First-principles data

- triclinic Br2 Cu1 Fe1 I2 (P1): PBEsol+U largest local spin magnetic moment μ_spin 3.973 μ_B
- CsNpAgS3 (Cmcm), +3.6% biaxial strain in the (001) plane: DFT-r2SCAN largest local spin magnetic moment μ_spin 3.186 μ_B